{"formula": "cubic Cu1 O4 Tc1 (110)", "sg": "P-43m, No. 215", "xc": "r2SCAN+U+rVV10", "surface formation energy [J/m^2]": 0.43}
{"formula": "monoclinic In1 Pt1 (40-1)", "sg": "C2/m, No. 12", "xc": "r2SCAN meta-GGA", "surface formation energy [J/m^2]": 1.15}
{"formula": "orthorhombic Ba1 H4 Zn1 (001)", "sg": "Pnma, No. 62", "xc": "r2SCAN meta-GGA", "surface formation energy [J/m^2]": 0.35}
{"formula": "cubic As2 H6 Si3 (100)", "sg": "I2_13, No. 199", "xc": "r2SCAN meta-GGA", "surface formation energy [J/m^2]": 0.28}
{"formula": "rhombohedral Mo13 Pd1 S26 (0001)", "sg": "R3, No. 146", "xc": "r2SCAN+rVV10", "surface formation energy [J/m^2]": 0.24}
{"formula": "B2 HfCo (221)", "sg": "Pm-3m, No. 221", "xc": "r2SCAN meta-GGA", "surface formation energy [J/m^2]": 2.49}
{"formula": "tetragonal Ag3 P6 Sn5 (001)", "sg": "I-42m, No. 121", "xc": "r2SCAN meta-GGA", "surface formation energy [J/m^2]": 0.69}
{"formula": "rhombohedral Cu1 Ga4 Rh2 (01-15)", "sg": "R-3m, No. 166", "xc": "r2SCAN meta-GGA", "surface formation energy [J/m^2]": 1.04}